First-principles data

crystal, space group, system, functional, remark, formation energy [eV]
marcasite ferrous disulfide, #58, "neutral H interstitial, Fe-rich case, periodic cell with 48 atoms", DFT-LDA, doubtful: it includes the strain energy of another functional's geometry, 1.08
ordered InP0.25As0.75, #160, "neutral As-site vacancy (site 1 of 3), supercell size: 32 atoms, reference: pure elements", DFT (PBE), doubtful: it includes the strain energy of another functional's geometry, 1.98
Ca3AsCl3, #221, "neutral Cl-on-As antisite, supercell size: 28 atoms, reference: pure elements", DFT-LDA, -, 0.72
spinel magnesium chromite, -, "neutral Cr-on-Mg antisite, supercell size: 28 atoms, reference: pure elements", DFT (PBE), not the ground state, 3.50
TiNbCN, #160, "neutral N-site vacancy, supercell size: 28 atoms, reference: pure elements", DFT (PBEsol), -, 2.04
Ti2NbAl9, #2, "neutral Al-site vacancy (site 2 of 4), supercell size: 24 atoms, reference: pure elements", r2SCAN meta-GGA, -, 2.98
ordered As2S1.5Se1.5, -, "neutral Se-site vacancy (site 3 of 3) in a sheet, supercell size: 30 atoms, reference: pure elements", DFT (PBE), -, 1.04
WMo3S8, Pmm2, "neutral W interstitial, 24-atom cell, from the pure elements", DFT-LDA, doubtful: it includes the strain energy of another functional's geometry, 2.81
ordered Sn0.5Ge0.5, #11, "neutral Ge-site vacancy (next to 1 Ge and 3 Sn), Sn-rich case, periodic cell with 24 atoms", PET-OMat-S (machine-learned potential), -, 1.62
MgZn5O6, #146, "neutral O-site vacancy (site 4 of 4), supercell size: 24 atoms, reference: pure elements", DFT (PBE), -, 3.76
Hf2W2C3, #166, "neutral C-on-Hf antisite, supercell size: 28 atoms, reference: pure elements", DFT (PBE), -, 1.91
InAlNSb, #156, "neutral N-site vacancy, supercell size: 36 atoms, reference: pure elements", r2SCAN meta-GGA, -, 0.59
alpha-lithium aluminium oxide, -, "neutral O-site vacancy, 28-atom supercell under -0.75% (0001) biaxial strain ({111} of the parent cubic lattice), pure-element chemical potentials", DFT (PBE), doubtful: it includes the strain energy of another functional's geometry, 6.56
GeSi3, P3m1, "neutral Ge vacancy, under -1.5% of biaxial strain in the (0001) plane, 36-atom cell, Si-rich", DFT-LDA, doubtful: it includes the strain energy of another functional's geometry, 3.51
hP12-tungsten diboride, -, "neutral C interstitial, B-rich case, periodic cell with 48 atoms", DFT (PBE), -, 5.08
RhPt, #123, "neutral Pt-on-Rh antisite, Rh-rich case, periodic cell with 32 atoms", PET-OMat-S (machine-learned potential), -, 0.07
wurtzite Si0.5Ge0.5, #186, "neutral interstitial Si, Ge-rich case, periodic cell with 48 atoms", PET-OMat-S (machine-learned potential), -, 2.74
SrHfCu10, #191, "neutral Cu-site vacancy (site 3 of 3), supercell size: 36 atoms, reference: pure elements", vdW-DF-cx, doubtful: it includes the strain energy of another functional's geometry, 0.50
ordered Na0.5Li0.5NbO3, #146, "neutral Na-on-Li antisite, supercell size: 40 atoms, reference: pure elements", DFT (PBE), -, 0.37
ordered SnSi1.5Ge0.5C2, #156, "neutral Ge-on-C antisite (next to 1 Si), supercell size: 40 atoms, reference: pure elements", PET-MAD-S 1.6 (machine-learned potential), -, 3.32
GaAl7N8, Cm, "neutral N vacancy (site 8 of 8), 32-atom cell, from the pure elements", DFT-LDA, -, 6.27
TiMoN, P31m, "neutral N vacancy (site 1 of 2), 27-atom cell, from the pure elements", PET-MAD-S 1.6 (machine-learned potential), -, 3.44
TiMoN2, #25, "neutral Ti-site vacancy, supercell size: 32 atoms, reference: pure elements", PET-OMAD-S (machine-learned potential), -, 4.23
TiTaNbC3, #107, "neutral Ta-site vacancy, supercell size: 30 atoms, reference: pure elements", DFT (PBE), doubtful: it includes the strain energy of another functional's geometry, 5.38